DFT results

[r²SCAN+rVV10] slab model of the cubic HfO2 (111) surface (Fm-3m, free-standing, 5 cation layers), per face and per 44 Å² cell: 2 O exchanged, each for 2 F (remark: not checked against measurements; the film left that phase as it relaxed, and what it became depends on the search): excess stress per surface in the direction of the 7.13 Å cell edge (positive values tensile) = -1.55 N/m, half the slab's total excess 2D stress perpendicular to the 7.13 Å lattice vector (tensile positive) = 0.70 N/m, magnitude of the excess shear stress per face along the 7.13 Å cell edge = 4.65 N/m